orthorhombic SrSF [Cmce, #64] (300 K) was studied in DFT (r2SCAN), where its median phonon MFP for thermal transport equals 21 nm, its median group velocity of heat-carrying phonons equals 2.6 km s⁻¹ and its median phonon lifetime (heat-carrying modes) equals 6.9 ps.

orthorhombic GaO [Imm2, #44] (300 K) was studied in DFT (r2SCAN), where its median phonon MFP for thermal transport equals 76 nm, its median group velocity of heat-carrying phonons equals 2.9 km s⁻¹ and its median phonon lifetime (heat-carrying modes) equals 23 ps.